Computed values

r2SCAN predicts that Ca2ZnGe3 [P6/mmm, no. 191] has a crystal density of 4.55 g cm⁻³, an E_hull (compound itself excluded from the hull) of 73 meV per atom, an E_coh per atom of 3.40 eV/atom and a density of states at the Fermi level of 0.34 per eV per atom.